compound & symmetry & method & shear modulus of elasticity [GPa] & elastic modulus [GPa] \\
\hline
nitrosonium tetrafluoroborate & Pnma, #62 & r2SCAN+rVV10 & 11 & 30 \\
Ba6Mg23Si & Fm-3m & r2SCAN meta-GGA & 17 & 42 \\
HgAlSbTe & R3m & r2SCAN meta-GGA & 22 & 57 \\
CoFe3Al8N12 & P3m1 & r2SCAN meta-GGA & 98 & 251 \\
Be2 Se4 Si1 & I$\bar{4}$2m, #121 & r2SCAN meta-GGA & 41 & 99 \\
Hf2 O9 Ta2 & C2/c, #15 & r2SCAN meta-GGA & 84 & 214 \\
Rb2MgSnTe4 & I-42m & r2SCAN+rVV10 & 13 & 31 \\
Ag1 Al4 K2 Na1 S8 & P$\bar{1}$, #2 & r2SCAN+rVV10 & 14 & 37 \\
K1 Pt2 S3 & R$\bar{3}$m, #166 & r2SCAN+rVV10 & 19 & 50 \\
O6 Rb1 Te2 & R$\bar{3}$m, #166 & r2SCAN meta-GGA & 72 & 178 \\
LiCoSiO4 & C2 & r2SCAN+U & 26 & 70 \\
SiPS & Pnma & r2SCAN meta-GGA & 28 & 70 \\
HgZn5Se3S3 & Pmm2 & r2SCAN meta-GGA & 29 & 75 \\
Co1 Fe3 Ta2 & P6$_3$/mmc, #194 & r2SCAN meta-GGA & 90 & 233 \\
Hf3CN & R3m & DFT (PBEsol) & 80 & 211 \\
NiCr2O7 & P21/c & r2SCAN+U & 24 & 52 \\